Computed values

monoclinic La2MoO6 (#14), Cr_Mo, 1/4 substitution by DFT (PBEsol) → ΔE_sub 2.05 eV
rhombohedral GaAl5Sb6 (#146), Cd_Ga, 1/4 substitution by DFT (PBEsol) (remark: doubtful) → ΔE_sub 0.64 eV
monoclinic Sr2GeS4 (#11), Pb_Sr (site 2 of 2), 1/8 substitution by PET-OMat-S+D3(BJ) (machine-learned potential) → ΔE_sub 3.54 eV
orthorhombic CuMnVO4 (#63), Ti_V, 1/4 substitution by DFT (PBEsol) (remark: not the ground state) → ΔE_sub -1.37 eV
indium(III) antimonide-IV (#63), Mn_In (site 2 of 2), 1/12 substitution by r2SCAN meta-GGA (remark: doubtful: the cells may differ in a second way, such as a distortion that only some of them made, so their differences needn't come from the stated change) → ΔE_sub 0.34 eV
L21 MnCo2Si, Na_Si, 1/8 substitution by HSE06 hybrid DFT → ΔE_sub 6.27 eV
trigonal InGa3Se2S2 (#164), Al_Ga (next to 1 Ga and 3 Se), 1/18 substitution by SevenNet-0+D3(BJ) (machine-learned potential) → ΔE_sub -0.22 eV
tetragonal Mn3Fe6PdNi2 (#99), Co_Ni (next to 8 Fe and 4 Mn), 1/8 substitution by r2SCAN meta-GGA → ΔE_sub 0.24 eV